Simulation summary

Q: What does GGA-PBEsol give for Sn diffusion along the coincidence interface of Cu(111) with bcc Ta(110) (14:10 lattice match, 10.2° rotation, strains of 3.1% and -2.7% in Ta) (remark: the same calculation in r2SCAN missed its lab check; an idealized interface; may depend on the cell's width)?
A: The migration barrier of the Sn_Cu–V_Cu complex in the [-101] direction is 1.36 eV and the migration barrier of the Sn_Cu–V_Cu complex in the [1-21] direction is 1.36 eV.